At the HSE06 level, Ni2PbO4 (Fd-3m) shows a GH of 50.63 GPa, a Hill Young's modulus EH of 138.1 GPa, a c11 of 203.3 GPa, a c12 of 151.9 GPa, a c44 of 79.48 GPa and a maximum local spin moment of 1.734 μB.
At the OFR2 level, HfZrCTe (P6₃mc, no. 186) shows a formation energy of -1.0 eV atom⁻¹.
According to r2SCAN, Ti₂RhPtGa₂ (P6̄m2, no. 187) (biaxially strained by +1.6% in the (0001) plane) has an εzz (z normal to the (0001) plane) of -1.510 %.
At the HSE06 level, NbCuAl (P6₃/mmc, no. 194) shows a calculated band-gap energy of 0.0 eV.
According to r2SCAN, PdCuAl₂ (Fm3̄m, no. 225) has a c44 of 101.2 GPa and a Poisson's ratio νH in the Hill approximation of 0.346.
At the MACE-MPA-0 (machine-learned potential) level, LiFeSn2O6 (R3) (remark: not the ground state; without LO-TO splitting) shows a highest phonon wavenumber at q = 0 (without LO–TO splitting) of 621 cm^-1.
At the LDA level, HfSi₂GeO₈ (Cmm2, no. 35) (remark: doubtful: it includes the strain energy of another functional's geometry) shows a formation energy of -3.0 eV atom⁻¹.
At the r2SCAN level, ordered In₀.₅Al₀.₅N (R3̄m, no. 166) (at p = 12 GPa) shows a lattice constant a of 3.026 Å, a c of 15.05 Å, a volumetric mass density of 7.087 g cm⁻³, an average distance from each atom to its closest neighbor of 2.106 Å, a shortest Al–neighbor distance in the first coordination shell of 2.056 Å and a longest Al–neighbour distance in the first coordination sphere of 2.056 Å.
According to r2SCAN, ordered Cd₀.₂Mg₀.₈S₀.₄Te₀.₆ (Cm, no. 8) has a calculated band-gap energy of 2.1 eV.
According to HSE06, hcp ruthenium (P6₃/mmc, no. 194) (+3% [112̄0] uniaxial strain) has a softest optical mode frequency at q = 0 (negative if unstable) of 212.5 cm^-1.
According to PET-MAD-S 1.6 (machine-learned potential), CTiV (P3m1) (1 + 1 superlattice) (remark: doubtful: the cell is unstable against strain in DFT) has a GH of 51.26 GPa, a Hill Young's modulus EH of 139.4 GPa, a Poisson's ratio νH in the Hill approximation of 0.360, a vL (polycrystal) of 6.736 km s⁻¹, a transverse elastic wave velocity in the polycrystal of 3.149 km s⁻¹ and a Debye temperature from elastic constants of 462.8 K.
According to PET-OMAD-S (machine-learned potential), MoPt2-type WPt₂ (biaxially strained by +3% in the (001) plane) has an atomic volume of 16 A^3/atom.
According to MACE-MPA-0 (machine-learned potential), LaPt₂CuSi₂ (P3̄m1, no. 164) has an atomic volume of 18 A^3/atom.
According to LDA, AlPS4 (I-4) has a c13 of 33.17 GPa, a c33 of 51.89 GPa, a c44 of 35.81 GPa, a Poisson's ratio νH in the Hill approximation of 0.254, a vL (polycrystal) of 4.849 km s⁻¹ and a transverse elastic wave velocity in the polycrystal of 2.787 km s⁻¹.
According to r2SCAN, BSi₂As (I4̄2d, no. 122) (at p = 4.5 GPa) has a softest optical mode frequency at q = 0 (negative if unstable) of 156.2 cm^-1.
At the HSE06 level, Fe5Ir (C2/m) shows a density of electronic states g(E) within roughly 0.2 eV on either side of the Fermi level of 0.364 states/eV per atom, a spin polarisation in the vicinity of the Fermi level of -44.34 % and a maximum local spin moment of 3.208 μB.